Computed values

DFT (r2SCAN) run on Sn3Th5 (P63/mcm, hexagonal) finished: ⟨q_Bader⟩(Th) = 1.01 e, ⟨q_Bader⟩(Sn) = -1.69 e
DFT (r2SCAN) run on Ru2Y2La (P4/mbm, tetragonal) finished: principal component of the electric field gradient at the ruthenium site = -5.02 ×10²¹ V/m², Ru quadrupolar asymmetry parameter ηQ = 0.47, magnitude of e²qQ/h at the Ru site = 55.8 MHz, frequency of the uppermost Ru NQR line = 16.1 MHz
r²SCAN shifted to the HSE06 gap run on HfInCuTe2S (Cmcm, orthorhombic) finished: RI at 589 nm (along a) = 4.07, b-axis refractive index at 589 nm = 4.39, refractive index along the c axis at 589 nm = 5.27
r²SCAN+rVV10 run on Sb4AsTe7 (P-3m1) finished: plasma energy = 2.12 eV, rms electron group velocity at EF = 3.67 ×10⁵ m/s, ρ0λ product = 44.9 ×10⁻¹⁶ Ω m², ωp,min = 1.45 eV, maximum plasma energy ħω_p = 2.39 eV, best-axis ρλ = 37.8 ×10⁻¹⁶ Ω m²
DFT (r2SCAN) run on Ni3Pt2 (P-1) finished: total DOS at the Fermi energy calculated with SOC = 0.95 per eV per atom, cohesive energy with SOC = 4.87 eV/atom
DFT (r2SCAN) run on Fe4MoTa (F-43m, cubic) finished: imaginary part of the interband dielectric function at 3 eV = 17, imaginary part of the interband dielectric function at 5 eV = 13
r²SCAN+rVV10 run on C8H28Cl8N4O2Sn (P-1, triclinic) finished: 5p orbital population per Sn atom (occupied states) = 1.1, occupied Sn 5p band center relative to the valence band maximum = -2.87 eV, 2p orbital population per C atom (occupied states) = 2.9, occupied C 2p band center relative to the valence band maximum = -5.04 eV, 2p orbital population per O atom (occupied states) = 5.0, occupied O 2p band center relative to the valence band maximum = -3.23 eV
r²SCAN+U shifted to the HSE06 gap run on Mn2(PO4)Cl (Pna21) finished: RI at 589 nm (along a) = 1.75, b-axis refractive index at 589 nm = 1.76, refractive index along the c axis at 589 nm = 1.74